TaHfSe2Te2 (P2/m) | rev-vdW-DF2 (remark: without LO-TO splitting) | highest-frequency Γ mode without LO–TO splitting 217 cm^-1
AlPd6Mo (P4/mmm) | PET-OMat-S (machine-learned potential) (remark: without LO-TO splitting) | highest-frequency Γ mode without LO–TO splitting 220 cm^-1
Bi4SnSe7 (P-3m1) | vdW-DF-cx (remark: without LO-TO splitting) | highest-frequency Γ mode without LO–TO splitting 182 cm^-1
Zn4Cd2S5Se (R3m) | DFT-PBEsol (remark: without LO-TO splitting) | highest-frequency Γ mode without LO–TO splitting 339 cm^-1